First-principles data

Q: What does RPBE//r2SCAN+rVV10 give for the reaction Al(CH3)3(g) → Al(CH3)2* + CH3* (dissociative adsorption; Al(CH3)2 goes to the In rest atom and CH3 to the In adatom) at an adatom and the nearest rest atom (bare In and bare In) on In-adatom-stabilized clean InN(0001)-(2×2) surface (1.30 nm² cell) (remark: not checked against measurements; its electronic state is in doubt)?
A: The adsorption energy of the reactant before it reacts (negative values mean binding) is -0.07 eV and the reaction energy with the separated reactants as the zero of energy, to the product is 0.33 eV.

Task: estimate the r2SCAN+rVV10 result for the band of the C-H stretch of CH bonded to two C and two Ru (2 modes per cell) at the reacting site after the step RuCp2 → C10H9Ru* + H* (RuCp2 dissociates at a C-H bond of a ring) on uncovered (0001) face of ruthenium (1.0 nm² cell) (remark: the product may have lower forms).
Answer: average length of the stretching bonds 1.086 angstrom and Cartesian IFC between the bonded atoms in the bond direction 31.9 eV/Å²

Q: What does BEEF-vdW on rev-vdW-DF2 geometries give for an ordered monolayer of the phosphonic acid C6H7O3P (R-PO(OH)2 → RPO3H* + H*, R = phenyl, H* on a surface anion) on bare β-Ga2O3(010) (1.46 molecules per nm², 1 per cell) (remark: not checked against measurements; the uncoated surface has a lower, rebuilt form; protons moved, so the layer isn't quite the equation's product)?
A: The monolayer formation energy per molecule from the uncoated substrate and the vapor (negative values favorable) is -3.91 eV.

Task: estimate the r2SCAN molecular dynamics result for the recoil ejection of GeF from the surface of initially bare Ge(100), with buckled dimers (p(2×2)), then modified (added HF: 1.6 per nm²) (kick along the outward normal to the group GeF as a whole, which has 3 Ge-Ge bonds to the surface and whose Ge lies 1.68 Å below the highest atom, 1.28 nm² cell at 0 K, one trajectory after a recoil of 6.676 eV).
Answer: local moment μ(GeF) (within atomic spheres, t = 14.8 fs) 0.00 Bohr magnetons, local moment μ(GeF) (within atomic spheres, t = 29.8 fs) 0.00 Bohr magnetons, local moment μ(GeF) (within atomic spheres, t = 47.8 fs) 0.00 Bohr magnetons, local moment μ(GeF) (within atomic spheres, t = 67.3 fs) 0.02 Bohr magnetons, local moment μ(GeF) (within atomic spheres, t = 89.8 fs) 0.01 Bohr magnetons and local moment μ(GeF) (within atomic spheres, t = 115.3 fs) 0.01 Bohr magnetons

Q: What does optB88-vdW on rev-vdW-DF2 geometries give for an ordered monolayer of the thiol C6HF5S (R-SH → RS* + ½ H2, R = pentafluorophenyl) on bare NiAl(110) (3.46 molecules per nm², 2 per cell) (remark: not checked against measurements; noisy by about 0.05 eV)?
A: The WF of the uncoated surface is 4.89 eV.

Task: estimate the r2SCAN result for vacancy-compensated Lu-doped Pca2₁ HfO2, Lu on 6.25% of cation sites and vacancies on 1.56% of O sites (clamped to the polar phase's (111) plane at +2% biaxial strain, in its own lowest orientation, one quasi-random Hf30Lu2O63 cell) (remark: not checked against measurements).
Answer: film energy relative to the polar orthorhombic phase (Pca2_1) film 0.0 meV per formula unit

Task: estimate the r2SCAN+rVV10 result for the reaction O-SnI3* + H2O → O-SnI2(OH)* + HI (co-reactant's ligand exchange; following O-H* + SnI4 → O-SnI3* + HI; the grafted Sn is bonded to one O of the surface) on (101) face of α-cristobalite (SiO2) bearing 4.9 single silanols (≡Si–OH) per square nanometre (1.63 nm² cell).
Answer: ZPE correction to the pre-reaction adsorption energy 0.13 eV and zero-point contribution to the reaction energy, with reactants and products each at infinite separation -0.06 eV

Task: estimate the ωB97M-V//ωB97X-D3(BJ) result for gaseous HfH2 (name: hafnium dihydride) (remark: spin-contaminated).
Answer: electron affinity E(optimized neutral) − E(optimized anion) 0.54 eV

Task: estimate the r2SCAN with HSE06 band edges result for Cr incorporated on the Zn sublattice in S3SeZn4 (P-43m) (an ordered alloy) (remark: less sure for a partly filled d or f shell; a charge may not be stable; the host's gap may be too narrow; this method missed its lab check).
Answer: transition level ε(+2/+1) measured from the VBM 0.23 eV and transition level ε(+2/+1) measured down from the CBM 2.81 eV

Task: estimate the HSE06 result for Co incorporated on the Cd sublattice in CdTe (in its lowest form at each charge) (remark: not checked against measurements).
Answer: isotropic elastic dipole in charge state 0 (positive for lattice expansion) -3.9 eV

Q: What does LAK on r2SCAN geometries give for an O atom (of a hydroxyl; neighbours Zn at 1.95 Å (which has 4 O), Zn at 2.07 Å (4 O), Zn at 2.17 Å (4 O); H at 1.011 Å; 1.01 Å from the defect) at interstitial H (charge +1; as a hydroxyl; nearest metals Zn at 2.3 Å, Zn at 2.4 Å, Zn at 2.8 Å, Zn at 2.8 Å and Zn at 2.8 Å) in amorphous indium zinc oxide with an atomic In:Zn ratio of 1:5 (remark: such values missed their lab check; a learned potential made the glass)?
A: The C_Q(¹⁷O) is -4.17 MHz and the EFG asymmetry parameter η is 0.50.

Q: What does r2SCAN on HSE06 geometries give for a Mo–Si defect pair (Mo(In)–Si(In)) in cubic In2O3 (charge +2, spin 1, on the In site with 6 O at a mean 2.19 Å and the In site with 6 O at a mean 2.19 Å, about C1 symmetry, nucleus: In with 6 O at 2.12 to 2.33 Å, 3.4 Å from the atom with the most spin)?
A: The ¹¹⁵In nuclear quadrupole coupling constant is -108 MHz and the Voronoi spin population of the atom is 0.004 electrons.

Task: estimate the r2SCAN+rVV10 result for a gain peak (mostly the symmetric Si-H stretch of SiH3 bonded to Si) in the infrared difference spectrum (after less before, reacting groups only, field normal to the surface, 20 cm-1 line width) of the step Si2H6(g) → Si2H5* + H* (at two neighbouring top atoms (bare Si and bare Si)) on otherwise H-covered Si(111) (1.2 nm² cell) (remark: not checked against measurements; the product may have lower forms).
Answer: increase in infrared intensity per cell (equivalent single line of the same height) 57 km/mol

Q: What does HSE06 on r2SCAN+rVV10 geometries give for Sn-doped tetragonal Hf0.5Zr0.5O2 (P42/nmc) with 6.25% of the cation sites substituted (clamped to the polar phase's (111) plane at +2% biaxial strain, in its own lowest orientation, one quasi-random Hf15Zr15Sn2O64 cell) (remark: not checked against measurements; the tetragonal cell is distorted, and is tetragonal only on average)?
A: The calculated E_gap (counting any defect levels) is 5.65 eV.

Q: What does PBEsol on HSE06 geometries give for Cu incorporated on the Ge sublattice in rutile GeO2 (P42/mnm) (charge 0, spin 3/2, about Cs symmetry, nucleus: O with 2 Ge at 1.97 to 2.02 Å and 1 Cu at 1.98 Å, 1.98 Å from the atom with the most spin) (remark: not a gapped ground state in this method)?
A: The isotropic ¹⁷O HFCC is -19.0 MHz, the electron–nuclear dipolar coupling constant T for ¹⁷O (A∥ = A_iso + 2T) is -10.4 MHz, the eQV_zz/h at the ¹⁷O nucleus is 1.89 MHz and the Voronoi spin population of the atom is 0.502 electrons.

Q: What does r2SCAN+rVV10 give for the ligand transfer F* + Si(CH3)3(NMe2) → NMe2* + SiF(CH3)3, which hands NMe2 to a top Zn atom (originally bonded to 5 F) on ZnF2 (110) surface (1.65 nm² cell) (remark: not checked against measurements)?
A: The ΔE_ads before reaction (negative if bound) is -1.70 eV, the ΔE_rxn (separated reactants → separated products) is 0.05 eV, the ΔE_rxn (separated reactants → adsorbed products, before desorption) is -0.56 eV, the product desorption energy is 0.60 eV and the reaction energy from the separated reactants to the separated products, in the surface's lowest form found is -0.15 eV.